baddeleyite-type HfO2, Rh(Hf) defect, charge +1, spin 1, about C1 symmetry, nucleus: O with 1 Rh at 2.14 Å and 3 Hf at 2.17 to 2.37 Å, 2.14 Å from the atom with the most spin | HSE06 | smallest-magnitude principal value of the ¹⁷O hyperfine tensor: 0.09 MHz | principal component of A(¹⁷O) with the second-largest magnitude: 0.98 MHz | largest-magnitude principal value of the ¹⁷O hyperfine tensor: -10.0 MHz | A_iso^core(¹⁷O): 1.99 MHz
monoclinic ZrO2, (N(O)–Y(Zr)) defect complex, charge +1, spin 1/2, on the O site with 3 Zr at a mean 2.09 Å, about C1 symmetry, nucleus: O with 3 Zr at 2.07 to 2.12 Å, 2.71 Å from the atom with the most spin | HSE06 | smallest-magnitude principal value of the ¹⁷O hyperfine tensor: -4.51 MHz | principal component of A(¹⁷O) with the second-largest magnitude: -4.58 MHz | largest-magnitude principal value of the ¹⁷O hyperfine tensor: -18.2 MHz | A_iso^core(¹⁷O): 3.57 MHz
sapphire (Al2O3), (Zn(Al)–v(O)) defect complex, charge 0, spin 1/2, about C1 symmetry, nucleus: O with 4 Al at 1.88 to 1.96 Å, 3.04 Å from the atom with the most spin | HSE06 | smallest-magnitude principal value of the ¹⁷O hyperfine tensor: -18.9 MHz | principal component of A(¹⁷O) with the second-largest magnitude: -19.0 MHz | largest-magnitude principal value of the ¹⁷O hyperfine tensor: -33.5 MHz | A_iso^core(¹⁷O): 3.44 MHz